monoclinic N12Na2Ti9 (C2/m) was studied in DFT-PBEsol, where its formation enthalpy equals -1.51 eV/atom.
Within DFT-HSE06, AuSc17Ga6O36 (P1) is found to have a formation enthalpy of -3.10 eV/atom.
orthorhombic Hf3Y2 (Cmcm) was studied in DFT-r2SCAN, where its formation enthalpy equals 0.07 eV/atom.
langasite-type Ga5La3O14Sn was studied in DFT-HSE06, where its formation enthalpy equals -2.50 eV/atom.
tetragonal Ca2Cs2F7Rb (I4/mmm) was studied in r2SCAN+rVV10, where its formation enthalpy equals -3.64 eV/atom.
Within DFT-r2SCAN, tetragonal Ba6OSb2 (I4/mcm) is found to have a formation enthalpy of -1.17 eV/atom.
tetragonal AlAs3Ga2Ge3O18 (P42nm) was studied in r2SCAN+rVV10, where its formation enthalpy equals -1.89 eV/atom.
Within DFT-r2SCAN, Zr19N20 (R3m) is found to have a formation enthalpy of -1.92 eV/atom.
Within r2SCAN+rVV10, cubic NiRu8Sb8Zn7 (Fm-3m) is found to have a formation enthalpy of -0.20 eV/atom.
orthorhombic I2Mn10Pd33Rh (Amm2) was studied in DFT-r2SCAN, where its formation enthalpy equals -0.31 eV/atom.
Within DFT-r2SCAN, monoclinic Co3Pd4Rh2 (C2/m) is found to have a formation enthalpy of 0.04 eV/atom.
Within DFT-r2SCAN, orthorhombic Hf3Lu2 (Cmcm) is found to have a formation enthalpy of 0.04 eV/atom.